Calculated properties

HSE run on Al1 Ge1 Sm1 in No. 109, holes finished: 900 K Seebeck coefficient when doped to 1e+18 carriers per cubic centimeter = 9 μV K⁻¹, 900 K Seebeck coefficient when doped to 1e+19 carriers per cubic centimeter = 12 μV K⁻¹, 900 K Seebeck coefficient when doped to 1e+20 carriers per cubic centimeter = 38 μV K⁻¹, 900 K Seebeck coefficient when doped to 1e+21 carriers per cubic centimeter = 80 μV K⁻¹
r2SCAN and r2SCAN+rVV10 run on Pb(AsF6)F in P-1 finished: static dielectric constant κ = 16.6
r²SCAN run on Am2Ge2O7 in Fd-3m, at 600 K finished: frequency at 50% cumulative lattice thermal conductivity for 100 nm grains = 74 cm^-1, frequency at 90% cumulative lattice thermal conductivity for 100 nm grains = 247 cm^-1
HSE06+SOC run on Ba1 P2 Sr1 Zn1 in No. 36, holes finished: largest ratio of power factor to scattering time at 300 K with a thermopower of at least 100 μV/K in magnitude = 7.8 ×10¹⁰ W/(m K² s)